DFT results

Task: estimate the DFT-r2SCAN result for Nb at the Σ5 (210)[001] symmetric tilt grain boundary in fcc Ir (one solute atom per 0.83 nm²) (remark: not checked against measurements; the fracture surfaces are metastable).
Answer: surface binding energy of the solute relative to a substitutional site in bulk Ir, negative for binding, for the site inherited from the cleaved boundary 0.00 eV